According to r2SCAN+rVV10 and r2SCAN, As<sub>4</sub>In<sub>2</sub>Sr<sub>3</sub> (Pnnm) has a hole polaron effective mass of 0.45 m₀.

According to r²SCAN, La3Sn2 (P4/mbm) has a principal component of the electric field gradient at the tin site of 17.2 ×10²¹ V/m² and an electric field gradient asymmetry η at the tin nucleus of 0.31.